At the scalar-relativistic r2SCAN level, an isolated As⁰–Pt⁰ atom pair (lowest electronic state found, relative to the separated-atom limit) (remark: not checked against measurements) shows a two-body interaction energy at 0.8 Å separation of 531.8 eV, a two-body interaction energy at 0.9 Å separation of 326.9 eV and a two-body interaction energy at 1 Å separation of 203.4 eV.

According to DD-r2SCAN, As_O in monoclinic HfO2 in P21/c (O site with 3 Hf ligands, mean bond length 2.08 Å, net spin moment 0 μB when the charge is +3 and 1 μB when it is +2, metastable geometry at charge +3) (remark: it has rearranged away from the named sites; one charge is never the lowest (negative U); the host also self-traps holes; such values missed their lab check) has a vertical emission energy for recombination of a valence band hole with the defect in charge state +2 of 1.46 eV and an E_abs for hole photoemission to the valence band from q = +3 (vertical) of 4.88 eV.